{"compound": "orthorhombic SrMnRhAs₂", "space_group": "F222", "method": "LDA", "remark": "doubtful: it includes the strain energy of another functional's geometry", "E_form [eV per atom]": -0.7}
{"compound": "YSc3Al4Pb4", "space_group": "Cm", "system": "on the lattice of YSc3Al4Ge4", "method": "PBEsol", "remark": "without LO-TO splitting", "highest phonon wavenumber at q = 0 (without LO–TO splitting) [cm-1]": 366}
{"compound": "tetragonal LaLuScAu₃", "space_group": "I4/mmm", "method": "MACE-MPA-0 (machine-learned potential)", "bulk modulus B [GPa]": 84}
{"compound": "tetragonal YMo₂Al₄", "space_group": "I4/mmm", "method": "PBEsol", "near-Fermi-level density of states (DOS, window half-width ≈ 0.2 eV) [states/eV per atom]": 0.502, "Hill-averaged shear modulus GH [GPa]": 89.82, "modulus of elasticity (Hill average) [GPa]": 221.9, "elastic stiffness coefficient c11 [GPa]": 245.7, "elastic stiffness coefficient c12 [GPa]": 103.2, "elastic stiffness coefficient c13 [GPa]": 63.40}